Simulation summary

r²SCAN gives Hg₂Mg₃SSe₄ in R3m an electron effective mass m* of 0.10 m0.
SCAN+rVV10 gives Si3GeC2 in Cmc21 (+1% uniaxial strain along [100], other dimensions held) an electron effective mass m* of 0.30 m0.
LDA gives CH2N4 in P1 an electron effective mass m* of 1.98 m0.
AK13 predicts that Rb₂PbTe₂ in Ibam (remark: doubtful) has an electron effective mass m* of 3.67 m0.
HSE06 gives lithium niobate-type magnesium titanate (+1% biaxial strain in the (0001) plane) (remark: doubtful) an electron effective mass m* of 1.73 m0.
optPBE-vdW predicts that Pb2HgSTeSe in Cm (remark: doubtful) has an electron effective mass m* of 0.21 m0.
SOGGA predicts that AlGaO₃ in C2/c (-0.8% biaxial strain in the (001) plane) has an electron effective mass m* of 0.32 m0.
r²SCAN predicts that Cd₄HgSe₅ in I4̄ has an electron effective mass m* of 0.07 m0.
BEEF-vdW predicts that BaSrHf₂O₆ in R3m (on the lattice of BaSrTi2O6) has an electron effective mass m* of 0.47 m0.
PBEsol gives chalcostibite copper antimony disulfide (-3.6% uniaxial strain along [010]) an electron effective mass m* of 0.79 m0.
rev-vdW-DF2 predicts that Ca₂MnI₆ in P3̄1m (remark: doubtful) has an electron effective mass m* of 2.74 m0.
GLLB-SC predicts that LiAgB2S4 in I-4 (+1.12% shear strain between [110] and [001]) has an electron effective mass m* of 0.46 m0.
revTPSS gives a 2D slab of AgAs₂BiSe₆ (on the lattice of AgP2BiSe6) an electron effective mass m* of 0.16 m0.
SCAN+rVV10 gives AgGaSeSO8 in C2/m (C2/m order with 100% unlike pairs) an electron effective mass m* of 0.51 m0.
LAK predicts that LaYAl2O6 in Imm2 (at 3 GPa) has an electron effective mass m* of 0.76 m0.
HSE06 gives Pb6SiO8 in F-43m an electron effective mass m* of 0.46 m0.
HSE06 gives Pb₂MgS₃ in I4/mmm (remark: doubtful) an electron effective mass m* of 0.30 m0.
r2SCAN+D3(BJ) predicts that RuO4 in C2/c (-1% biaxial strain in the (001) plane) has an electron effective mass m* of 2.41 m0.
r2SCAN+D3(BJ)-ATM gives 4H-germanium carbide (-1.5% uniaxial strain along [0001]) (remark: doubtful: the result may have an error that comes from the set-up or the analysis) an electron effective mass m* of 0.38 m0.
GLLB-SC predicts that SrCa₃Zn₂N₂As₂ in Pm (remark: doubtful) has an electron effective mass m* of 0.80 m0.
optB88-vdW gives Mg₆SnO₈ in Fm3̄m an electron effective mass m* of 0.35 m0.
PBEsol gives KLiMg₃O₄ in Cm an electron effective mass m* of 0.38 m0.
r²SCAN predicts that wolframite indium niobate (+1.6% uniaxial strain along [100], other dimensions held) has an electron effective mass m* of 1.12 m0.
LDA predicts that OF2 in Pnma (at 4 GPa) has an electron effective mass m* of 1.67 m0.